Calculated properties

| Compound | Space group | Case | experiment | Functional | Remark | Electron effective mass m* [m_0] |
|---|---|---|---|---|---|---|
| TeSe<sub>2</sub> | P4<sub>3</sub>2<sub>1</sub>2 | biaxially strained by +2% in the (110) plane, cell otherwise fixed | - | AM05 | - | 0.27 |
| 2H-SiC | - | +0.75% (0001) biaxial strain | unstrained SiC (phase not stated): electron mass 0.6 m_e | DFT-LDA | - | 0.35 |
| Hf<sub>2</sub>ZrTiO<sub>8</sub> | I-42m | [110] axis strained by +2%, remaining dimensions unchanged | - | GGA-PBEsol | doubtful | 2.49 |
| AlB<sub>3</sub>N<sub>4</sub> | Pmm2 | - | - | DFT-LDA | doubtful | 0.72 |
| Li2NiZrO4 | C2/m | -1.6% uniaxial strain along [010] | - | PW91 | - | 2.29 |
| RbNaBeF4 | P63 | on the lattice of KNaBeF4 | - | GGA-PBEsol | - | 0.60 |
| M'-LuTaO4 | P2/c | +0.5% uniaxial strain along [010] | - | GGA-PBEsol | - | 1.90 |
| AlB3N2P2 | Pmm2 | - | - | rev-vdW-DF2 | - | 0.52 |
| Sr<sub>2</sub>MgB<sub>2</sub>S<sub>6</sub> | C2/m | - | - | GGA-PBEsol | - | 0.80 |
| Ca<sub>3</sub>AsSb | Pmm2 | - | - | DFT-LDA | doubtful | 0.32 |
| orthorhombic ZnSiN<sub>2</sub> | Pna2<sub>1</sub> | - | - | GGA-PBE | - | 0.33 |
| ScGe<sub>2</sub>TaO<sub>6</sub> | Fm-3m | - | - | PW91 | - | 0.29 |